DFT results

| compound | space group | method | result |
|---|---|---|---|
| LiMoO₂(PO₄) | Pna2₁ | HSE06 | calculated band gap 4.10 eV |
| Sr₂Ga₂O₅ | Pbca | r²SCAN | volume 14.3 Å³ per atom |
| Gd₇Ni₈AlO₁₆ | P1̄ | r²SCAN | shear modulus 31 GPa; Young's modulus 85 GPa |
| NiAs-type IrSb | - | PBEsol | shear modulus 63 GPa; Young's modulus 170 GPa |